Computed values

At the r2SCAN+rVV10 level, the (0001) face of ScInS3 [R3m] (remark: may be polar) shows a surface formation energy of 0.27 J/m2.

At the r2SCAN+rVV10 level, YTaGe [P4/nmm] shows a modulus of rigidity of 63 GPa and a Young's modulus of 160 GPa.

According to r²SCAN, the (0 1 1) face of Er3Ni6Sn5 [Immm] (no spin) has a surface formation energy of 1.16 J/m2.

At the r²SCAN level, Ba5Mg4Zn4 [I4/m] shows a ρ(300 K) for 8 nm × 8 nm wire (r2SCAN, SOC-corrected where applicable) of 99.4 μΩ·cm, a τ_Drude (300 K, r2SCAN, SOC-corrected where applicable) of 5.5 fs, a r2SCAN Ziman electron-phonon resistivity at 77 K, SOC-corrected where applicable of 35.03 μΩ·cm, a r2SCAN plasma energy including any spin-orbit correction of 2.39 eV, a d ln ρ_e-ph/dT at T = 300 K (r2SCAN, SOC-corrected where applicable) of 0.341 % per K and a ratio of the resistivity along the least conductive direction to that along the most conductive of 2.83.

According to HSE, scheelite CaWO4 has a theoretical band gap of 5.68 eV.

At the r2SCAN+rVV10 level, the (1 0 1) face of AgGaTe2 [I-42d] shows a surface formation energy of 0.44 J/m2.

According to r²SCAN, the (310) surface of Nb3In [Pm-3n] has a surface formation energy of 2.03 J/m2.

At the r2SCAN+rVV10 level, InSbSe4 [P2/m] (temperature: 300) shows a 4ph scattering rate Γ_4ph normalised by the total rate for heat-carrying modes at 300 K (BTE with r2SCAN force constants) of 5.5 % and a κ-weighted median phonon MFP (r2SCAN, BTE, 300 K) of 28.0 nm.

According to HSE, LiAgAl2Se4 [I-4] (temperature: 300) has a κ_ph at 300 K along the most thermally conductive direction, from the BTE at the HSE06 level of 2.83 W m⁻¹ K⁻¹, a HSE06-BTE average κ_lat at 300 K with no isotope scattering of 2.78 W m⁻¹ K⁻¹, a fractional four-phonon scattering rate Γ_4/Γ_tot of heat-carrying phonons at 300 K from the HSE06 Boltzmann transport equation (BTE) of 19.9 %, a thermal-conductivity-weighted median phonon mean free path at 300 K from HSE06 BTE calculations of 105.7 nm, a lattice thermal conductivity κ_a at 300 K (Boltzmann transport, HSE06 hybrid functional) of 2.83 W m⁻¹ K⁻¹ and a κ_lat along the b axis at 300 K from the phonon Boltzmann equation in HSE06 of 2.83 W m⁻¹ K⁻¹.

According to Slack's formula on r2SCAN's elastic constants, Zn2VN3 [Cmc21] has a κ_lat at 300 K from Slack's equation of 6.1 W m⁻¹ K⁻¹.

At the r2SCAN+U+rVV10, with HSE06's ε∞ level, orthorhombic Fe2Mo3O12 shows a static dielectric constant ε_0 of 10.2.

At the r²SCAN level, MgSc2O4 [Fd-3m] shows an ε_∞ of 3.71, a frequency of the softest optical mode at the Brillouin-zone center of 132 cm⁻¹ and a highest Γ-point phonon frequency including LO–TO splitting of 702 cm⁻¹.

At the HSE level, Ga11O15N [P1] shows a ΔH_f of -1.81 eV per atom.

According to HSE, Sc3BO6 [Cmc2_1] has a thermal-conductivity-weighted median phonon mean free path at 300 K from HSE06 BTE calculations of 19.1 nm, a HSE06-BTE average κ_lat at 300 K with no isotope scattering of 5.35 W m⁻¹ K⁻¹ and a fractional four-phonon scattering rate Γ_4/Γ_tot of heat-carrying phonons at 300 K from the HSE06 Boltzmann transport equation (BTE) of 6.5 %.

At the r²SCAN level, the (011) surface of KCuZrS3 [Cmcm] shows a surface formation energy of 0.47 J/m2.

According to a photodiode's simulation (drift-diffusion, with HSE06's gap and AMSET on r2SCAN's bands), AsIO5 [C2/c] (wavelength: 248, thickness: 2000, diameter: 80, bias: 5, gap: HSE06, bands: semilocal) has a photodiode 3 dB bandwidth of 1.40 GHz, a photodiode quantum efficiency (QE) at 248 nm of 100 %, a product of 3 dB bandwidth and QE of 1.40 GHz and a photodiode saturation current density of 223.9 A/cm².

At the phonons alone in r2SCAN, at 300 K level, CsAu2In2 [C2/m] shows an electron λ_mfp (300 K, r2SCAN) of 6.3 nm.

According to r²SCAN, Sc2Ti2O7 [Fd-3m] has an atomic volume of 10.7 Å³/atom.

At the r²SCAN level, Ti3ZnO [Cmcm] shows a B_0 of 159 GPa.

At the r2SCAN+rVV10 level, CsSmMnSe3 [Cmcm] shows a ΔH_f of -1.69 eV per atom.

At the linear response in r2SCAN level, Ho2RuZn3 [R-3m] shows an electron-phonon coupling constant λ of 0.46.

According to r2SCAN, of the electrons alone, at long wavelengths, MgSiAsP [I2_12_12_1] has a n_max − n_min of 0.064 and a refr. index of 2.861.

According to r²SCAN, Hg2SnSiP4 [I-4] has an atomic volume of 23.2 Å³/atom.

According to r2SCAN+DMFT at 600 K with J = 0.1 eV and a fixed double counting, Fe4Ni5 [I4/mmm] (j: 0.1, double counting: fixed, bands: r2scan, kelvin: 600, wavelength: 5000) has a PM-phase bandgap E_g in the DMFT calculation of optical spectra of 0.0 eV, a R(5000 nm) from DMFT of 90 %, an absorption coefficient at a wavelength of 5000 nm from dynamical mean-field theory of 45.8 per μm, an optical spectral weight ratio SW_DMFT/SW_band (0.5 eV cutoff) of 85 %, an α_sol (flat metal surface, DMFT) of 25.7 % and a light transmittance τ_v (metal film, thickness 10 nm, DMFT) of 24 %.